* C2GaNb4P in No. 187, tin incorporated on the gallium sublattice, 1 in 4: PBEsol DOS within ~0.4 eV of EF 0.391 states/eV per atom
* Hf3S2SeTe3 in No. 8: HSE06+D3(BJ) DOS within ~0.4 eV of EF 0.080 states/eV per atom
* MnCo2Al in Fm-3m, V substituting for Mn, 1 in 8: PBEsol DOS within ~0.4 eV of EF 0.570 states/eV per atom, spin polarization near EF 72.78 %, net spin magnetisation per cell 30.01 μB, maximum local spin moment 2.700 μB
* InIr2Nb2 in No. 127: TM DOS within ~0.4 eV of EF 0.523 states/eV per atom
* FeCoPd2Mn2Ni2 in P2/m: PBEsol (remark: doubtful) DOS within ~0.4 eV of EF 1.139 states/eV per atom, spin polarization near EF -27.85 %, largest normal-mode wavenumber at the simulation cell's Brillouin-zone center 312.6 1/cm, maximum local spin moment 2.775 μB
* Au4In5Sn3 in Fmm2, neutral Au vacancy, 24-atom cell: TPSS (remark: doubtful) DOS within ~0.4 eV of EF 0.367 states/eV per atom
* Pd3Pt3Y2 in No. 47: r²SCAN+SOC DOS within ~0.4 eV of EF 0.632 states/eV per atom
* Al6CoCu2Ni3 in No. 38: r²SCAN+rVV10+SOC DOS within ~0.4 eV of EF 0.374 states/eV per atom